{"formula": "VMoN2", "sg": "P63/mmc", "case": "P-3m1 order with 25% unlike pairs", "xc": "PBE", "density of states N(E) averaged over approximately EF ± 0.4 eV [states/eV per atom]": 0.444, "E_rel (reference: P3m1 ordering, 12% unlike pairs) [meV per atom]": 4.353}
{"formula": "Ti2GeO6", "sg": "C222", "xc": "MACE-MPA-0 (machine-learned potential)", "enthalpy of formation [eV per atom]": -2.7}